formula & space group & functional & result \\
\hline
C4H18Cl6Hg3N2O2S2 & No. 2 & r2SCAN+rVV10 & C45 -1.3 GPa; C46 -0.6 GPa; C56 -0.3 GPa \\
La3SbTe2 & No. 71 & r2SCAN+rVV10 & C11 98.0 GPa; C12 14.0 GPa; C13 64.4 GPa; C22 154 GPa; C23 14.3 GPa; C33 96.2 GPa \\
La2O2(SeO4) & C2/c & DFT (r2SCAN) & C11 148 GPa; C12 94.9 GPa; C13 81.1 GPa; C22 156 GPa; C23 82.7 GPa; C33 164 GPa \\
LiC2HO4·H2O & No. 1 & DFT (r2SCAN) & C24 14.6 GPa; C25 -3.3 GPa; C26 -35.5 GPa; C34 3.8 GPa; C35 9.8 GPa; C36 -5.1 GPa \\
Al3Cu7 & No. 12 & DFT (r2SCAN) & C44 102 GPa; C55 33.0 GPa; C66 88.6 GPa; C15 27.2 GPa; C25 16.8 GPa; C35 -43.6 GPa \\
La2YPd4Ge3 & P-4m2 & DFT (r2SCAN) & C11 131 GPa; C12 71.4 GPa; C13 90.2 GPa; C33 122 GPa; C66 38.6 GPa \\
Na2B2O4(OH)4·6H2O & P-1 & r2SCAN+rVV10 & C45 1.6 GPa; C46 -1.3 GPa; C56 -1.3 GPa \\
In2Au3PdCa2 & No. 156 & DFT (r2SCAN) & C11 125 GPa; C12 76.2 GPa; C13 51.0 GPa; C33 105 GPa; C44 29.1 GPa; C14 3.6 GPa \\